r2SCAN predicts that an O atom (bonded to 2 Ga and 1 Zn; 3.30 Å from the defect) at interstitial H (charge -1; as a hydroxyl; nearest metals Ga at 2.4 Å, Ga at 2.6 Å, Zn at 2.7 Å, Ga at 3.0 Å and Ga at 3.2 Å) in gallium zinc oxide (amorphous, 5 Ga per 1 Zn) (remark: such values missed their lab check; a learned potential made the glass; metals trap two of the electrons; includes a lasting rearrangement of the glass) has a ¹⁷O quadrupole coupling constant (C_Q) of 5.37 MHz and an electric field gradient asymmetry parameter of 0.22.
r2SCAN predicts that an O atom (neighbours Ga at 1.86 Å (which has 4 O), Zn at 1.96 Å (2 O), Zn at 1.98 Å (5 O); 3.47 Å from the defect) at an O vacancy holding one H (charge -1; as H on metal; the missing O was bonded to 2 Ga and 1 Zn; nearest metals Ga at 1.4 Å, Zn at 1.8 Å, Ga at 2.2 Å, Ga at 3.1 Å and Ga at 3.2 Å) in amorphous Ga-Zn oxide (Ga:Zn = 2:1) (remark: such values missed their lab check; a learned potential made the glass; metals trap two of the electrons) has a ¹⁷O quadrupole coupling constant (C_Q) of 4.02 MHz and an electric field gradient asymmetry parameter of 0.48.